Calculations on CaZrPd$_{2}$ (P4/mmm, #123) with SevenNet-l3i5 (machine-learned potential) yield a bulk modulus K of 83 GPa.